reaction Rh(EtCp)(CO)2* → Rh(cyclo[C(CHCH3)CHCHCHCH])(CO)2* + H* on Rh(111) precovered with 7.6 CO per nm², periodic surface cell of 1.57 square nanometres / harmonic transition-state theory on rev-vdW-DF2 (remark: this method missed its lab check on clean surfaces' barriers; any barrier to entering the layer is left out; may be too fast, as any rise to the separated fragments isn't counted) / log10 of the probability of reaction per impinging gas molecule at 300 °C, provided the layer does not block it 0.0
decomposition of surface-bound HCOOH to surface-bound HCOO and H on Ru(0001) with 5.9 coadsorbed O atoms per nm², periodic surface cell of 1.02 square nanometres / harmonic transition-state theory on RPBE//rev-vdW-DF2 (remark: any barrier to entering the layer is left out) / log10 of the probability of reaction per impinging gas molecule at 300 °C, provided the layer does not block it -5.8